Computed values

Within r2SCAN, the (11-20) surface of TiTa2NbMo4 (space group R-3m) (4.5 Å film) is found to have a N(E) within ~0.2 eV of EF of 1.270 states/eV per atom.